## KZrF5 (No. 71), (001) face, 4.6 Å film
DFT-r2SCAN results
electron affinity: 3.10 eV

## SrHSBr (P63mc), (11-20) surface, 4.7 Å film
DFT-PBEsol results
electron affinity: 2.67 eV